Crystal & System & Functional & Remark & Te Hirshfeld charge [e] & q$_{Hirshfeld}$(terminal H on central Te) [e] & Hirshfeld charge on the tert-butylamido ligand [e] & Hirshfeld atomic spin population of tellurium & Spin population (Hirshfeld) of the terminal hydrogen attached to the central tellurium & Hirshfeld spin population on the NHC(CH3)3 ligand \\
\hline
gaseous TeH(NHtBu)⁺ & doublet, cation of: (tert-butylamido)hydridotellurium & ωB97X-D3(BJ) & the ion is at best metastable & 0.58 & 0.06 & 0.37 & 0.53 & 0.01 & 0.46 \\